Relaxed structures from a DFT study of interstitial H in amorphous In-Sc oxide (In:Sc = 5:1)

They can include metastable forms and reference structures, such as a clean host or a free molecule. Learned potentials proposed many of the starting structures, and made any amorphous part.

A periodic cell (HIn50O90Sc10, charge +1), relaxed in HSE06:
151
Lattice="12.5075 0 0 0 12.5075 0 0 0 12.5075" pbc="T T T"
O 4.929 3.383 0.025
O 0.351 11.386 0.378
O 11.137 7.49 0.584
Sc 11.093 0.315 0.676
O 8.237 3.283 0.724
O 5.382 10.868 0.673
O 0.478 5.322 0.799
In 8.045 5.445 0.843
O 6.583 0.953 0.94
In 7.405 11.417 0.89
In 2.142 6.845 1.043
In 12.386 9.299 1.014
O 10.405 10.067 1.021
O 10.99 2.315 1.052
O 3.67 8.399 1.129
In 4.543 0.353 1.311
In 1.757 3.651 1.311
O 5.926 5.583 1.342
O 7.906 7.622 1.302
In 5.721 7.655 1.28
O 9.136 0.043 1.593
O 2.921 11.52 1.667
In 5.051 3.835 2.124
O 9.69 5.409 2.147
In 8.199 1.836 2.195
O 2.985 5.139 2.207
In 11.612 6.158 2.226
Sc 4.235 10.127 2.228
In 1.104 11.997 2.297
O 3.958 2.027 2.396
O 0.666 7.62 2.368
O 11.68 0.313 2.64
O 1.091 2.334 2.7
O 7.814 10.471 2.877
Sc 11.51 2.55 3.035
O 5.643 8.757 3.017
O 0.064 10.224 2.98
In 9.93 10.623 2.976
O 6.685 2.805 3.266
O 5.044 11.894 3.361
In 7.81 8.187 3.485
O 11.877 4.556 3.564
O 9.469 2.645 3.753
O 9.826 8.687 3.936
In 9.2 4.911 4.023
O 7.491 6.192 4
In 1.188 8.794 4.022
In 5.125 1.63 4.136
O 3.127 9.679 4.121
O 4.675 4 4.297
In 3.093 5.452 4.312
O 1.457 12.328 4.382
In 6.708 11.13 4.549
In 1.751 2.011 4.748
In 11.902 12.306 4.747
O 12.072 1.907 4.919
O 1.678 6.894 4.896
O 10.038 11.49 4.858
O 4.712 6.595 4.959
Sc 6.146 5.172 5.142
In 4.747 8.63 5.123
O 6.775 0.721 5.168
In 3.261 11.541 5.224
O 1.796 4.112 5.346
O 10.417 6.14 5.324
O 6.848 8.992 5.263
O 3.591 1.136 5.439
In 8.242 2.17 5.513
In 12.375 5.197 5.487
O 8.137 4.243 5.721
In 10.637 8.304 5.831
O 0.183 9.049 5.826
O 5.113 10.966 5.994
O 7.75 11.177 6.73
O 9.665 1.4 6.774
Sc 1.703 7.535 6.891
O 11.816 12.248 6.878
O 1.403 1.974 6.985
In 11.77 2.002 7.014
O 3.718 8.468 6.975
Sc 9.733 11.657 6.95
O 11.283 4.092 7.05
O 5.769 5.066 7.111
In 9.342 5.425 7.1
O 0.045 6.479 7.135
O 9.023 7.652 7.108
In 7.46 9.079 7.225
O 2.358 11.296 7.218
In 6.141 12.498 7.238
In 2.487 3.831 7.358
O 10.623 9.778 7.512
In 0.296 10.53 7.494
O 7.06 1.852 7.649
O 2.76 5.906 7.617
In 2.897 0.756 7.938
O 3.98 2.59 7.927
In 4.707 6.656 8.039
In 5.824 3.474 8.441
O 6.321 7.845 8.431
O 1.37 8.957 8.359
O 8.357 4.172 8.574
Sc 3.383 9.736 8.616
O 4.62 12.105 8.627
In 8.963 2.054 8.722
In 12.047 5.216 8.743
O 10.221 6.236 8.943
O 9.443 12.347 8.914
O 11.38 1.938 9.055
O 1.362 4.144 9.123
Sc 9.842 8.37 9.058
O 8.211 9.727 9.14
O 3.393 7.802 9.61
O 0.218 11.12 9.627
O 4.504 5.064 9.65
In 11.295 0.023 9.878
O 2.129 1.176 9.873
In 2.464 5.862 9.917
O 0.48 6.668 10.123
O 5.61 2.321 10.17
In 8.606 5.508 10.16
O 5.009 9.783 10.193
In 0.557 8.962 10.295
In 0.557 2.611 10.41
In 6.742 8.618 10.379
Sc 8.436 11.321 10.371
O 8.536 7.556 10.64
O 10.993 8.843 10.584
O 2.578 10.276 10.567
O 11.642 4.131 10.742
In 5.05 11.754 10.719
O 8.836 2.201 10.78
O 6.959 12.405 10.912
In 3.725 2.341 11.011
In 1.602 12.023 11.238
O 7.109 4.871 11.393
Sc 3.61 8.605 11.444
O 12.325 0.954 11.497
O 10.111 11.777 11.553
In 5.119 5.369 11.658
In 11.777 6.058 11.687
O 5.519 7.57 11.719
O 3.712 0.38 11.837
In 6.918 2.365 11.77
O 2.034 3.158 11.867
O 9.736 5.377 11.938
O 3.158 6.225 11.863
O 7.958 9.983 11.912
In 10.091 3.293 12.012
H 10.29 10.96 12.082
O 1.317 8.459 12.197
In 9.375 8.479 12.434

A periodic cell (HIn50O90Sc10, charge +1), relaxed in r2SCAN:
151
Lattice="12.5075 0 0 0 12.5075 0 0 0 12.5075" pbc="T T T"
O 4.965 3.415 0.011
O 0.327 11.508 0.327
O 0.518 5.598 0.643
O 11.11 7.626 0.619
O 5.354 11.006 0.632
Sc 10.871 12.334 0.565
In 7.416 11.499 0.776
O 8.443 3.3 0.896
In 8.109 5.46 0.935
In 2.154 6.935 1.035
In 4.561 0.505 1.118
O 6.591 1.12 1.067
O 3.705 8.496 1.107
In 12.404 9.401 1.064
O 10.433 10.213 1.127
O 11.645 3.309 1.242
In 1.273 3.687 1.213
In 5.74 7.746 1.31
O 2.815 11.716 1.29
O 5.864 5.644 1.387
O 7.894 7.645 1.351
O 9.069 0.153 1.517
In 4.629 3.99 1.994
O 2.783 5.138 2.203
In 11.658 6.169 2.192
Sc 4.157 10.272 2.16
In 1.109 12.43 2.222
O 9.684 5.671 2.31
In 8.174 1.872 2.357
O 4.055 2.015 2.411
O 0.658 7.739 2.38
O 11.581 0.479 2.561
O 1.26 2.168 2.688
O 7.85 10.422 2.765
O 5.566 8.899 3.033
O 0.062 10.441 3.03
Sc 11.572 2.595 3.08
In 9.943 10.544 3.095
O 4.925 11.904 3.296
In 7.889 8.078 3.5
O 12.162 4.625 3.559
O 9.59 2.7 3.772
O 6.887 2.817 3.825
O 7.429 6.098 3.978
O 9.868 8.623 3.996
In 1.179 8.911 4.006
O 3.098 9.771 4.048
In 5.199 1.541 4.081
O 4.621 4.089 4.109
In 9.205 4.862 4.077
In 3.089 5.499 4.346
O 1.53 12.399 4.345
In 6.65 11.003 4.372
In 11.927 12.322 4.655
In 1.861 2.034 4.798
O 1.81 7.009 4.889
O 10.012 11.577 4.86
O 12.19 1.947 4.953
In 4.732 8.663 5.048
O 6.815 0.487 5.095
Sc 6.196 4.931 5.063
O 6.92 8.939 5.209
O 4.807 6.566 5.254
In 3.254 11.585 5.255
O 10.445 6.06 5.352
O 3.737 1.187 5.523
In 8.168 2.123 5.536
O 1.916 4.109 5.471
In 12.411 5.129 5.533
O 8.149 4.244 5.814
O 0.184 8.986 5.817
In 10.671 8.18 5.883
O 5.096 10.825 5.902
O 9.675 1.424 6.758
O 7.759 11.106 6.837
O 11.851 12.226 6.814
Sc 1.715 7.535 6.887
O 3.695 8.496 6.91
O 1.477 1.929 7.047
In 11.808 1.954 7.02
O 5.444 4.656 7.019
Sc 9.721 11.661 6.957
O 11.314 4.051 7.075
O 0.053 6.469 7.144
O 9.03 7.527 7.147
In 6.099 12.398 7.11
In 9.372 5.335 7.155
In 7.516 9.024 7.194
O 2.306 11.258 7.223
In 0.22 10.449 7.419
O 7.038 1.755 7.548
In 2.652 3.737 7.466
In 4.761 6.632 7.548
O 10.58 9.716 7.457
O 2.807 5.878 7.67
In 2.665 0.602 8.206
O 6.285 7.757 8.337
O 1.409 8.974 8.308
In 5.96 3.353 8.526
O 3.788 2.383 8.585
O 8.181 4.138 8.582
Sc 3.456 9.739 8.579
O 4.585 12.016 8.552
In 8.991 2.018 8.752
In 12.144 5.14 8.766
O 9.487 12.395 8.895
O 10.248 6.078 8.992
O 11.384 2 9.054
Sc 9.822 8.177 9.077
O 8.274 9.61 9.144
O 1.452 4.067 9.174
O 3.418 7.85 9.613
O 12.252 10.798 9.574
H 11.476 10.253 9.832
O 4.436 4.704 9.883
In 2.589 5.859 9.906
In 11.391 0.166 10.02
O 1.35 0.645 9.961
O 0.618 6.639 10.091
O 5.881 2.163 10.227
O 5.087 9.858 10.18
In 8.7 5.293 10.271
In 6.783 8.568 10.321
In 0.759 8.802 10.276
Sc 8.585 11.247 10.353
In 0.526 2.603 10.508
O 11.142 8.558 10.506
O 2.548 10.262 10.5
In 5.284 11.91 10.565
O 11.717 4.238 10.722
O 8.558 7.435 10.655
O 8.889 2.538 10.77
In 3.877 2.675 10.815
O 7.178 12.383 11.145
Sc 3.711 8.645 11.416
O 10.213 11.557 11.36
O 7.147 4.837 11.539
O 3.841 0.564 11.556
In 11.694 6.25 11.591
In 1.991 11.918 11.616
In 5.185 5.463 11.721
O 5.587 7.615 11.726
O 11.599 1.387 11.794
In 7.054 2.519 11.891
O 2.056 2.948 11.912
O 3.236 6.336 11.869
O 7.914 9.905 11.901
In 10.362 3.203 12.132
O 9.805 5.348 12.056
O 1.357 8.576 12.261
In 9.369 8.56 12.473

A periodic cell (HIn50O90Sc10, charge +1), relaxed in HSE06:
151
Lattice="12.5075 0 0 0 12.5075 0 0 0 12.5075" pbc="T T T"
O 4.969 3.432 0.014
O 0.335 11.518 0.315
O 11.123 7.618 0.556
O 5.348 11.01 0.612
Sc 10.893 12.315 0.574
O 0.529 5.57 0.669
In 7.4 11.512 0.748
O 8.444 3.302 0.888
In 8.123 5.461 0.929
O 6.618 1.117 1.014
In 2.155 6.924 1.044
In 4.579 0.513 1.107
O 3.701 8.503 1.109
In 12.418 9.385 1.064
O 11.65 3.289 1.228
In 1.283 3.656 1.21
O 10.454 10.194 1.164
In 5.727 7.728 1.299
O 2.835 11.733 1.297
O 5.877 5.641 1.381
O 7.885 7.637 1.356
O 9.073 0.105 1.566
In 4.637 4.002 1.994
O 2.792 5.135 2.217
In 11.666 6.16 2.19
Sc 4.176 10.284 2.163
In 1.12 12.363 2.248
In 8.187 1.865 2.335
O 9.699 5.675 2.3
O 4.107 2.026 2.396
O 0.647 7.695 2.401
O 11.604 0.465 2.57
O 1.264 2.171 2.701
O 7.766 10.436 2.767
O 0.214 10.412 2.945
O 5.549 8.847 3.031
Sc 11.582 2.595 3.068
In 9.824 10.603 3.07
O 4.97 11.912 3.257
In 7.82 8.096 3.507
O 12.125 4.623 3.575
O 9.597 2.716 3.743
O 6.904 2.747 3.81
O 7.459 6.105 3.987
O 9.784 8.679 3.986
In 1.212 8.902 4
In 5.206 1.509 4.072
O 4.668 4.132 4.098
In 9.231 4.877 4.072
O 3.119 9.81 4.061
In 3.115 5.495 4.354
In 6.616 11.019 4.4
O 1.491 12.4 4.376
In 11.894 12.367 4.655
In 1.843 2.036 4.801
O 10.005 11.588 4.838
O 1.987 7.104 4.891
O 12.174 1.978 4.965
O 6.801 0.484 5.141
Sc 6.218 4.965 5.076
In 4.696 8.667 5.059
O 6.87 8.96 5.228
O 4.847 6.58 5.283
In 3.213 11.595 5.299
O 10.452 6.075 5.372
O 3.708 1.19 5.467
In 8.165 2.127 5.526
O 1.923 4.117 5.467
In 12.368 5.052 5.551
O 8.171 4.243 5.795
In 10.62 8.219 5.831
O 0.158 8.954 5.788
O 5.066 10.867 5.906
O 9.657 1.423 6.757
O 11.827 12.219 6.788
Sc 1.746 7.516 6.883
O 7.747 11.092 6.853
In 11.795 1.936 7.033
O 5.531 4.682 7.034
O 3.719 8.501 6.952
Sc 9.704 11.667 6.95
O 1.468 1.931 7.051
O 11.283 4.031 7.096
O 0.167 6.359 7.125
O 9.022 7.542 7.134
In 6.108 12.392 7.141
In 9.361 5.346 7.158
In 7.498 9.016 7.202
O 2.287 11.275 7.248
O 10.558 9.73 7.409
In 0.191 10.44 7.401
In 2.608 3.745 7.479
In 4.796 6.625 7.53
O 7.039 1.759 7.565
O 2.863 5.871 7.691
In 2.668 0.617 8.223
O 1.377 8.971 8.285
O 6.294 7.741 8.358
In 5.948 3.345 8.514
O 3.786 2.41 8.564
O 8.222 4.149 8.598
Sc 3.411 9.727 8.603
O 4.587 12.039 8.569
In 8.967 2.014 8.753
In 12.133 5.132 8.769
O 9.459 12.39 8.892
O 10.261 6.107 8.976
O 11.391 1.969 9.055
Sc 9.832 8.207 9.063
O 8.258 9.602 9.146
O 1.436 4.075 9.183
O 12.258 10.87 9.523
O 3.301 7.873 9.657
H 11.552 10.237 9.812
O 4.41 4.705 9.911
In 2.583 5.856 9.921
In 11.335 0.158 10.033
O 1.415 0.683 9.978
O 0.593 6.613 10.115
O 5.883 2.221 10.231
O 5.067 9.819 10.174
In 8.71 5.331 10.265
In 6.789 8.558 10.33
In 0.782 8.769 10.268
O 11.176 8.693 10.395
Sc 8.578 11.231 10.351
In 0.528 2.583 10.505
O 2.542 10.273 10.527
In 5.243 11.852 10.585
O 11.711 4.204 10.713
O 8.589 7.455 10.668
O 8.886 2.489 10.778
In 3.882 2.681 10.819
O 7.139 12.325 11.099
Sc 3.697 8.641 11.436
O 10.17 11.588 11.395
O 7.162 4.868 11.535
O 3.854 0.568 11.561
In 11.719 6.172 11.621
In 1.989 11.936 11.616
In 5.188 5.459 11.721
O 5.581 7.609 11.72
O 11.597 1.375 11.789
In 7.053 2.557 11.882
O 2.055 2.96 11.904
O 3.238 6.333 11.886
O 7.926 9.899 11.915
O 9.811 5.32 12.041
In 10.358 3.177 12.119
O 1.348 8.555 12.264
In 9.36 8.555 12.506

A periodic cell (HIn50O90Sc10, charge +1), relaxed in r2SCAN:
151
Lattice="12.5075 0 0 0 12.5075 0 0 0 12.5075" pbc="T T T"
H 9.396 10.208 0.248
O 0.42 11.612 0.344
Sc 10.919 12.454 0.621
O 0.435 5.641 0.657
O 11.066 7.699 0.734
O 5.445 10.886 0.73
O 8.431 3.271 0.864
In 7.434 11.524 0.89
In 7.966 5.345 1.024
In 2.092 6.956 0.99
O 6.541 1.141 1.062
O 3.656 8.459 1.068
In 12.385 9.473 1.082
In 4.556 0.348 1.189
O 11.579 3.279 1.247
In 1.18 3.736 1.206
O 10.53 10.439 1.184
O 5.755 5.54 1.34
O 7.789 7.523 1.325
In 5.644 7.638 1.297
O 9.065 0.246 1.504
O 2.865 11.583 1.53
In 4.471 3.92 1.906
In 1.208 0.078 2.174
O 2.707 5.165 2.167
In 11.6 6.247 2.238
Sc 4.164 10.172 2.217
O 9.647 5.604 2.273
O 4.034 1.929 2.396
In 8.141 1.895 2.375
O 0.67 7.807 2.365
O 11.657 0.533 2.557
O 1.276 2.244 2.697
O 7.907 10.404 2.827
O 5.572 8.759 3.031
Sc 11.548 2.614 3.119
In 10.031 10.426 3.17
O 12.442 10.427 3.16
O 4.974 11.85 3.378
O 12.137 4.657 3.534
In 7.853 8.064 3.468
O 9.561 2.706 3.795
O 6.854 2.846 3.824
O 7.367 6.067 3.898
O 4.528 4.043 4.028
In 1.155 8.925 4.035
In 5.176 1.564 4.099
In 9.164 4.872 4.072
O 9.872 8.525 4.053
O 3.113 9.694 4.082
In 3.018 5.503 4.309
O 1.587 12.416 4.314
In 6.713 11.013 4.441
In 11.988 12.255 4.62
In 1.857 2.037 4.811
O 12.188 1.907 4.946
O 1.601 6.919 4.893
O 10.044 11.564 4.88
Sc 6.111 4.888 4.986
O 6.813 0.527 5.111
In 4.755 8.61 5.089
O 4.713 6.515 5.208
O 6.913 8.922 5.181
In 3.307 11.556 5.21
O 10.401 6.025 5.34
O 1.871 4.114 5.446
In 12.42 5.218 5.505
O 3.749 1.171 5.58
In 8.153 2.15 5.554
O 8.094 4.262 5.802
O 0.224 9.109 5.874
In 10.772 8.141 5.963
O 5.125 10.798 5.962
O 9.663 1.443 6.781
O 7.8 11.105 6.754
O 11.853 12.248 6.812
O 5.325 4.55 6.893
Sc 1.639 7.608 6.882
O 3.606 8.459 6.872
Sc 9.768 11.668 6.947
O 1.483 1.957 7.028
In 11.805 1.977 7.001
O 11.381 4.087 7.069
In 9.333 5.332 7.133
O 12.349 6.665 7.108
O 9.044 7.553 7.124
In 7.557 9.047 7.128
In 6.135 12.394 7.124
O 2.363 11.278 7.204
In 2.593 3.78 7.447
In 0.279 10.558 7.544
O 7.016 1.758 7.584
O 2.638 5.909 7.609
In 4.669 6.49 7.605
O 10.606 9.727 7.578
In 2.799 0.666 8.062
O 6.238 7.727 8.078
O 1.391 8.981 8.374
In 5.865 3.364 8.529
O 8.104 4.119 8.536
Sc 3.444 9.704 8.548
O 3.798 2.515 8.586
O 4.637 12.075 8.569
In 8.926 2.001 8.745
In 12.104 5.25 8.741
O 9.4 12.369 8.912
O 11.405 1.958 9.041
O 10.159 6.05 8.967
Sc 9.772 8.174 9.034
O 1.394 4.144 9.171
O 8.171 9.568 9.189
O 3.537 7.825 9.54
O 4.631 5.089 9.561
O 0.154 11.07 9.702
In 2.544 5.921 9.851
In 11.313 0.11 9.984
O 1.807 1 9.956
O 0.585 6.724 10.043
In 6.565 8.346 10.04
O 5.113 9.83 10.129
O 5.784 2.077 10.248
In 8.662 5.16 10.261
In 0.516 8.964 10.276
Sc 8.641 11.156 10.405
In 0.463 2.664 10.468
O 8.335 7.32 10.467
O 2.647 10.215 10.49
O 10.979 8.345 10.613
In 5.277 11.86 10.578
O 8.841 2.641 10.743
O 11.612 4.308 10.731
In 3.687 2.365 10.84
O 7.183 12.163 11.229
In 1.803 11.887 11.312
Sc 3.676 8.63 11.376
O 10.214 11.661 11.416
O 7.089 4.763 11.558
In 5.119 5.422 11.605
In 11.709 6.322 11.593
O 3.813 0.37 11.675
O 11.624 1.434 11.725
O 5.565 7.589 11.699
O 3.175 6.325 11.815
In 6.961 2.527 11.887
O 1.961 3.022 11.918
In 10.339 3.217 12.129
O 9.696 5.587 12.063
O 1.238 8.605 12.207
In 9.233 7.934 12.301
O 8.519 9.931 12.269
O 4.785 3.414 12.386

A periodic cell (HIn50O90Sc10, charge +1), relaxed in HSE06:
151
Lattice="12.5075 0 0 0 12.5075 0 0 0 12.5075" pbc="T T T"
H 9.404 10.213 0.232
O 0.443 11.63 0.354
Sc 10.931 12.437 0.628
O 0.444 5.637 0.652
O 11.061 7.688 0.731
O 5.46 10.906 0.736
O 8.443 3.288 0.85
In 7.444 11.537 0.873
O 6.564 1.156 1.006
In 7.978 5.357 1.013
In 2.09 6.963 0.989
O 3.658 8.474 1.058
In 12.377 9.46 1.109
In 4.581 0.366 1.169
O 11.591 3.286 1.246
In 1.19 3.731 1.192
O 10.544 10.442 1.209
O 5.77 5.551 1.334
O 7.785 7.526 1.324
In 5.64 7.638 1.287
O 9.068 0.251 1.495
O 2.893 11.62 1.545
In 4.482 3.943 1.908
In 1.229 0.095 2.174
O 2.708 5.166 2.167
In 11.605 6.221 2.216
Sc 4.181 10.194 2.22
In 8.155 1.906 2.347
O 9.647 5.609 2.274
O 4.093 1.948 2.376
O 0.668 7.788 2.374
O 11.68 0.538 2.551
O 1.294 2.254 2.696
O 7.897 10.418 2.834
O 5.561 8.748 3.023
Sc 11.558 2.617 3.116
In 10.009 10.414 3.18
O 12.437 10.392 3.174
O 5.008 11.858 3.358
In 7.82 8.074 3.474
O 12.111 4.663 3.552
O 9.569 2.721 3.772
O 6.869 2.787 3.81
O 7.385 6.079 3.919
O 4.563 4.091 4.015
In 1.161 8.909 4.041
In 5.191 1.528 4.084
In 9.178 4.885 4.074
O 9.822 8.538 4.082
O 3.11 9.71 4.085
In 3.026 5.497 4.316
O 1.575 12.41 4.311
In 6.7 11.02 4.44
In 11.983 12.25 4.603
In 1.847 2.03 4.818
O 12.186 1.899 4.946
O 1.637 6.924 4.896
O 10.05 11.565 4.872
Sc 6.119 4.924 5
O 6.816 0.515 5.142
In 4.736 8.62 5.097
O 4.713 6.532 5.224
O 6.884 8.94 5.186
In 3.283 11.56 5.235
O 1.873 4.107 5.45
O 10.399 6.025 5.366
O 3.731 1.173 5.525
In 8.158 2.148 5.537
In 12.41 5.197 5.518
O 8.109 4.252 5.785
O 0.215 9.072 5.875
O 5.111 10.824 5.949
In 10.751 8.143 5.961
O 9.651 1.443 6.783
O 7.8 11.091 6.785
O 11.847 12.226 6.792
O 5.396 4.589 6.91
Sc 1.635 7.59 6.881
O 3.589 8.466 6.877
Sc 9.767 11.666 6.939
O 1.482 1.941 7.03
In 11.798 1.957 7
O 11.39 4.067 7.077
In 9.33 5.319 7.135
O 12.378 6.619 7.11
O 9.032 7.551 7.132
In 7.55 9.04 7.126
In 6.149 12.387 7.133
O 2.352 11.289 7.221
In 2.541 3.773 7.465
In 0.263 10.543 7.542
O 7.013 1.758 7.598
O 2.653 5.896 7.614
In 4.672 6.486 7.606
O 10.599 9.718 7.561
In 2.794 0.666 8.089
O 6.215 7.75 8.082
O 1.365 8.971 8.376
In 5.855 3.365 8.517
O 8.128 4.119 8.54
O 3.78 2.532 8.584
Sc 3.403 9.67 8.562
O 4.654 12.117 8.575
In 8.902 1.992 8.742
In 12.095 5.242 8.749
O 9.411 12.367 8.911
O 11.444 1.927 9.038
O 10.157 6.045 8.957
Sc 9.758 8.16 9.036
O 1.38 4.15 9.186
O 8.172 9.557 9.197
O 3.5 7.829 9.547
O 4.617 5.11 9.567
O 0.133 11.057 9.696
In 2.54 5.927 9.854
In 11.31 0.102 9.994
O 1.808 0.986 9.968
In 6.564 8.348 10.037
O 0.578 6.713 10.054
O 5.094 9.812 10.125
O 5.783 2.147 10.25
In 8.665 5.164 10.259
In 0.499 8.958 10.282
Sc 8.653 11.148 10.396
In 0.461 2.654 10.469
O 8.329 7.319 10.471
O 2.637 10.21 10.508
O 10.973 8.333 10.601
In 5.263 11.825 10.575
O 8.847 2.635 10.737
O 11.61 4.298 10.737
In 3.699 2.373 10.849
O 7.169 12.111 11.194
In 1.806 11.883 11.316
Sc 3.676 8.62 11.377
O 10.211 11.666 11.424
O 7.093 4.78 11.556
In 5.119 5.43 11.597
In 11.71 6.316 11.594
O 3.83 0.374 11.661
O 11.616 1.433 11.726
O 5.564 7.591 11.692
O 3.173 6.34 11.816
In 6.97 2.563 11.875
O 1.958 3.009 11.911
In 10.348 3.205 12.125
O 9.698 5.595 12.051
O 1.2 8.609 12.218
In 9.233 7.929 12.301
O 8.538 9.929 12.272
O 4.768 3.449 12.386

A periodic cell (HIn50O90Sc10, charge -1), relaxed in r2SCAN:
151
Lattice="12.5075 0 0 0 12.5075 0 0 0 12.5075" pbc="T T T"
O 0.351 11.502 0.29
Sc 10.84 12.326 0.544
O 0.432 5.585 0.608
O 5.338 10.934 0.592
O 11.051 7.615 0.689
O 8.388 3.241 0.828
In 7.399 11.488 0.831
In 8.076 5.405 0.906
In 2.1 6.887 1
In 12.389 9.37 1.04
O 6.512 1.091 1.112
O 3.688 8.39 1.115
O 10.419 10.223 1.1
In 4.48 0.377 1.232
O 11.575 3.223 1.184
In 1.188 3.672 1.16
In 5.725 7.635 1.346
O 9.041 0.208 1.436
O 5.864 5.544 1.375
O 7.894 7.607 1.352
O 2.811 11.551 1.559
In 4.553 3.959 1.931
O 2.708 5.107 2.164
In 11.606 6.161 2.189
Sc 4.143 10.156 2.189
In 1.067 12.383 2.193
In 8.125 1.878 2.349
O 9.655 5.546 2.272
O 4.022 2.002 2.373
O 0.658 7.707 2.373
O 11.533 0.424 2.554
O 1.187 2.133 2.606
O 7.919 10.425 2.797
Sc 11.506 2.575 3.046
O 5.626 8.854 3.023
O 12.452 10.354 3.003
In 10.047 10.45 3.122
O 4.99 11.846 3.275
O 12.118 4.601 3.522
In 7.897 8.105 3.501
O 9.554 2.675 3.762
O 6.878 2.896 3.8
In 5.217 1.605 4.048
O 7.429 6.136 3.982
O 9.917 8.562 4.047
In 1.14 8.897 4.004
O 3.087 9.686 4.049
O 4.553 4.051 4.072
In 9.157 4.859 4.077
In 3.022 5.511 4.293
O 1.432 12.319 4.323
In 6.687 11.027 4.407
In 1.78 2.052 4.686
In 11.885 12.318 4.682
O 12.143 1.938 4.92
O 1.608 6.928 4.908
O 10.006 11.505 4.893
O 6.855 0.532 5.029
Sc 6.106 4.995 5.006
O 4.714 6.577 4.972
In 4.762 8.646 5.092
O 3.581 1.198 5.196
O 6.953 8.952 5.226
In 3.258 11.584 5.152
O 10.413 6.054 5.332
O 1.834 4.121 5.401
In 12.416 5.237 5.483
In 8.151 2.151 5.553
O 8.13 4.269 5.816
O 0.235 9.139 5.845
O 5.075 10.777 5.857
In 10.785 8.184 5.968
O 9.704 1.437 6.737
O 11.819 12.262 6.844
H 4.668 0.968 6.95
Sc 1.706 7.594 6.901
O 7.715 11.147 6.862
O 1.522 1.913 6.981
In 11.845 1.985 7.006
O 5.461 4.779 6.953
O 3.728 8.432 6.95
Sc 9.718 11.669 6.973
O 11.396 4.095 7.058
In 9.337 5.403 7.138
O 12.399 6.675 7.101
O 9.074 7.609 7.146
In 7.506 9.043 7.215
O 2.386 11.298 7.163
In 6.058 12.415 7.19
In 2.544 3.772 7.399
In 0.321 10.59 7.522
O 7.109 1.836 7.582
O 2.681 5.895 7.601
O 10.658 9.767 7.583
In 4.701 6.588 7.895
In 2.935 0.66 8.062
O 1.432 9.016 8.347
O 6.358 7.728 8.355
In 5.895 3.422 8.485
O 3.797 2.601 8.569
O 8.211 4.196 8.579
Sc 3.5 9.759 8.609
In 8.969 2.052 8.709
In 12.111 5.252 8.725
O 4.532 11.788 8.809
O 9.386 12.392 8.887
O 11.406 1.914 9.031
O 10.218 6.157 8.977
O 1.383 4.122 9.128
Sc 9.86 8.282 9.085
O 8.259 9.626 9.169
O 4.608 5.101 9.601
O 3.466 7.764 9.559
O 0.194 11.103 9.7
O 1.844 1.009 9.909
In 2.509 5.837 9.897
In 11.247 0.044 9.968
O 0.577 6.706 10.054
O 5.77 2.244 10.209
O 5.102 9.666 10.248
In 8.68 5.343 10.257
In 0.623 8.955 10.275
In 0.462 2.614 10.421
In 6.799 8.482 10.353
Sc 8.462 11.275 10.373
O 11.096 8.488 10.638
O 2.64 10.174 10.562
O 8.862 2.418 10.749
O 11.645 4.256 10.652
O 8.58 7.451 10.687
In 3.718 2.387 10.829
In 5.154 11.643 10.844
O 7.05 12.402 11.183
In 1.752 11.903 11.265
Sc 3.696 8.515 11.404
O 10.096 11.54 11.374
O 7.139 4.785 11.505
In 5.164 5.387 11.624
In 11.636 6.312 11.559
O 3.729 0.418 11.727
O 11.62 1.319 11.702
In 7.003 2.395 11.845
O 1.963 3.059 11.845
O 3.195 6.271 11.836
O 5.59 7.51 11.763
O 7.861 9.91 11.92
O 9.781 5.332 12.04
In 10.32 3.178 12.062
O 1.289 8.521 12.226
O 4.805 3.422 12.414
In 9.345 8.581 12.484
